{"formula": "otherwise H-terminated Ge(110)", "case": "reaction SiH3CH3(g) → SiH3* + CH3* (dissociative adsorption) at two bonded surface atoms (bare Ge and bare Ge), 1.36 nm² cell", "xc": "RPBE//r2SCAN+rVV10", "remark": "not checked against measurements", "precursor-state adsorption energy before reaction (negative = bound) [eV]": 0.18, "overall reaction energy, from the separated reactants to the product [eV]": -0.47}
{"formula": "gaseous P(NCO)3", "case": "name: tris(isocyanato)phosphine", "xc": "ωB97M-V//ωB97X-D3(BJ)", "remark": "not checked against measurements", "vertical ionisation energy (VIE) [eV]": 9.80, "adiabatic ionization potential [eV]": 9.08, "adiabatic electron affinity EA_ad [eV]": 0.74, "VDE of the anion [eV]": 3.34}
{"formula": "non-crystalline Al3O3N", "case": "reaction Al-N + H2O → Al-OH + H-N of one molecule with one Al-N bond, at one 1.87 Å bond picked for a low transition state, with the attacked Al bonded to 2 O and 2 N, and the leaving N to 4 Al at angles of 82°, 110° and 156° to the bond, with the molecule beside it, before it reacts", "xc": "r2SCAN+rVV10", "remark": "a learned potential made the glass; other bonds change too", "atoms-in-molecules (AIM) charge on the Al undergoing attack [e]": 2.48, "q_Bader(leaving N) [e]": -2.38, "Bader charge of the oxygen from the molecule [e]": -1.40, "AIM charge on the hydrogen atom being transferred [e]": 0.66}
{"formula": "gas-phase dissociative ionization e⁻ + MoO2Cl(OEt) → MoO2Cl⁺ + OEt + 2 e⁻", "xc": "PBE0-D3(BJ)//ωB97X-D3(BJ)", "remark": "not checked against measurements; a structure keeps a stray imaginary mode", "minimum energy thermochemically required for the reaction at 0 K [eV]": 13.41}
{"formula": "formation of MoBr2* and Br* from MoBr3* on the Mo/N-terminated β-Mo2N(001) slab", "xc": "harmonic transition-state theory on optB88-vdW//rev-vdW-DF2", "remark": "the same calculation in rev-vdW-DF2 missed its lab check on barriers; no saddle, as the path falls straight to the products; a reactant or product has no intact minimum", "common logarithm of the rate constant of the back reaction in s⁻¹ per site, at 300 °C and unit coverages": 6.3}
{"formula": "gas-phase dissociative electron attachment e⁻ + ScH(vinyl)2 → ScH(vinyl)⁻ + C2H3", "xc": "PBE0-D3(BJ)//ωB97X-D3(BJ)", "remark": "not checked against measurements", "minimum energy thermochemically required for the reaction at 0 K [eV]": 2.85}
{"formula": "Br⁻ + NO⁺ ion-pair channel of gas-phase BrNO under electron impact", "xc": "CCSD(T)//ωB97X-D3(BJ)", "remark": "not checked against measurements", "minimum energy thermochemically required for the reaction at 0 K [eV]": 7.04}
{"formula": "the gas-phase ion-pair formation e⁻ + CuCl2 → CuCl⁺ + Cl⁻ + e⁻", "xc": "ωB97M-V//ωB97X-D3(BJ)", "remark": "not checked against measurements", "minimum energy thermochemically required for the reaction at 0 K [eV]": 8.99}